Calculated properties

When a ZnBeS<sub>2</sub>(100) slab (space group Pna2<sub>1</sub>, no. 33) (9.3 Å thick film) is calculated with DFT (LDA) (remark: doubtful: it includes the strain energy of another functional's geometry), the surface energy is 0.65 J/m².

We ran DFT-PBEsol on B substituting for C (site 3 of 3) in Zr8C4O3 (space group C2/m) (1 in 8) and found that its density of states within about 0.4 eV of the Fermi level is 0.333 states/eV per atom.

We ran DFT (r2SCAN) on Ga<sub>4</sub>InAs<sub>4</sub>Sb (space group Imm2, no. 44) and found that its energy of formation is -0.37 eV per atom.

When Au incorporated on the Zn sublattice (AuZn) in Sn<sub>2</sub>Zn<sub>2</sub>As<sub>3</sub>Sb (space group C2, no. 5) (1 of 8 replaced) is calculated with hybrid DFT (HSE06) (remark: doubtful: it includes the strain energy of another functional's geometry), the substitution energy is 1.19 eV.

We ran PET-MAD-S 1.6 (machine-learned potential) on the (1 0 0) face of niobium tungsten titanium oxide (Nb2WTiO8) (space group #65) (thickness t = 10.2 Å) and found that its surface energy is 1.12 J/m².

When a HgP<sub>2</sub>(001) slab (space group P4<sub>3</sub>2<sub>1</sub>2, no. 96) (4.9 Å thick film) is calculated with DFT (LDA), the electron affinity is 3.51 eV.

When an AgCa<sub>2</sub>N(001) slab (space group Cmcm, no. 63) (7.3 Å thick film) is calculated with DFT (r2SCAN), the surface energy is 0.68 J/m².

We ran DFT-PBEsol on a neutral La vacancy (next to 8 La and 4 Y) in La6YAl (space group P4/mmm) (32-atom cell) and found that its density of states within about 0.4 eV of the Fermi level is 1.344 states/eV per atom.

We ran PBEsol0 on HgMgSe<sub>2</sub> (space group I-42d, no. 122) and found that its computed widest gap near the Fermi level is 2.165 eV and its computed gap between filled and empty levels is 2.165 eV.

We ran DFT (LDA) on Pd<sub>8</sub>Te<sub>7</sub>Cl (space group P-3m1, no. 164) (distant dopant pair) (remark: doubtful: it includes the strain energy of another functional's geometry) and found that its interaction energy of the pair (negative for attraction) is 0.145 eV.

We ran r2SCAN+D3(BJ) on Sn incorporated on the Bi sublattice (SnBi) (site 2 of 2) in Bi<sub>4</sub>CuTe<sub>7</sub> (space group P-3m1, no. 164) (1 of 12 replaced) and found that its density of states within about 0.4 eV of the Fermi level is 0.464 states/eV per atom.

We ran DFT (r2SCAN) on Li incorporated on the Ga sublattice (LiGa) in Ga<sub>2</sub>Ta<sub>5</sub>C<sub>3</sub> (space group R-3m, no. 166) (1 of 8 replaced) and found that its lattice constant a is 3.101 Å, its lattice constant c is 48.90 Å, its mean distance from the doped site to its 12 nearest neighbours is 2.970 Å and its change in volume per atom is 0.346 %.